Task: estimate the optB88-vdW result for Ga₂Fe [Fddd, #70] (using the FeAl₂ cell parameters) (remark: doubtful: the gap is so narrow that the bands may be crossed or inverted).
Answer: theoretical energy gap 0.02 eV

Q: What does rev-vdW-DF2 give for CoTeBr [P3m1] (on the lattice of RhTeBr)?
A: The bulk elastic modulus is 20 GPa.